First-principles data

Compound, Case, Functional, Remark, Result
SiH₃Cl on Si-terminated tetragonal WSi₂(112) with 12.1 preadsorbed F atoms per nm², 1.24 nm² cell, rev-vdW-DF2, this method missed its lab check on clean surfaces; the surface itself rearranges; an adsorbed state may be short-lived; the layer has a lower arrangement that the search missed; the search may have missed a lower arrangement of the layer; may include a further rebuilding of the surface, ΔE_ads (negative for stable adsorption) -0.33 eV; ΔE_ads relative to the clean surface (positive = weaker adsorption) 0.01 eV
CH₃ on CO-precovered Mo(321) (9.0 CO/nm²), 1.11 nm² cell, rev-vdW-DF2, this method missed its lab check on clean surfaces; the layer has a lower arrangement that the search missed; the search may have missed a lower arrangement of the layer, ΔE_ads (negative for stable adsorption) -2.36 eV